First-principles data

- AgAuSe4 (P21/m): r2SCAN ρ_calc 7.07 g/cm3, E_compound − E_competing phases -15 meV/atom, cohesive energy of the solid 2.84 eV atom⁻¹